Ag1 Al6 Co5 [#65] was studied in DFT (LDA), where its density of states within about 0.4 eV of the Fermi level equals 0.583 states/eV per atom, its spin polarisation near the Fermi level equals 6.38 % and its largest spin moment on one atom equals 0.312 μB. Within r2SCAN+D3(BJ)-ATM, Rb4BeAsP [P1] is found to have a theoretical band gap of 1.2 eV. Within GAM, Ge1 O4 Sn2 Zn1 [#6] is found to have an electron effective mass of 0.35 electron masses. Within MVS, Ga1 N6 Sc2 Y3 [#25] (remark: doubtful) is found to have an electron effective mass of 0.26 electron masses. Ge1 Pt4 Te5 [#166] (+1.2% (11-20) biaxial strain) was studied in DFT-PBEsol, where its density of states within about 0.2 eV of the Fermi level equals 0.477 states/eV per atom, its energy relative to the unstrained cell equals 3.065 meV/atom and its mean in-plane stress, positive in tension equals 1.842 GPa. Within MACE-MPA-0 (machine-learned potential), Mg1 O4 Sr1 [#5] (+1% (100) biaxial strain) is found to have an energy relative to the unstrained cell of 1.277 meV/atom and a mean in-plane stress, positive in tension of 1.593 GPa. Within rev-vdW-DF2, Cl1 P1 Se1 [#11] (in the unit cell of AsSeCl) is found to have a median energy of the optical transitions of 3.557 eV. Co5 Fe4 [#139] was studied in GAM, where its magnetic moment equals 2.3 μB per atom.